DFT results

(100) face of MgO with no adsorbed species, one impact of a neutral 35 eV Ar atom, normal-incidence trajectory aimed 0.1 Å off the highest atom (O), 0.09 Å from O at the top and 0.10 Å from Mg at depth 2.1 Å below the top, slab at 0 K by r²SCAN molecular dynamics (remark: not checked against measurements; one trajectory, not a mean) -> exit angle of the scattered Ar from the surface normal 12 degrees, total scattering angle of reflected Ar with respect to the incident beam direction 168 degrees
GaN(0001) with 0.75 ML Cl (three per four top-layer Ga atoms), one impact of a neutral 50 eV Ar atom, incident along the normal, on a line that passes 1.65 Å from Cl 1.8 Å above the top and 1.91 Å from Cl 1.8 Å above the top, slab at 0 K by r²SCAN molecular dynamics (remark: not checked against measurements; one trajectory, not a mean) -> exit angle of the scattered Ar from the surface normal 20 degrees, total scattering angle of reflected Ar with respect to the incident beam direction 160 degrees, exit angle of the Cl2 (stretched, or already in pieces) ejected from the front (from the normal) 26 degrees
(100)-oriented Si slab with a 2×1 reconstruction and every dimer atom singly terminated by Br, one impact of a neutral 15 eV Ar atom, normal-incidence trajectory aimed 0.1 Å off the centre of the widest gap between topmost atoms, 1.90 Å from Si 1.2 Å below the top and 0.15 Å from Si 2.5 Å below the top, slab at 0 K by r²SCAN molecular dynamics (remark: not checked against measurements; one trajectory, not a mean) -> exit angle of the scattered Ar from the surface normal 4 degrees, total scattering angle of reflected Ar with respect to the incident beam direction 176 degrees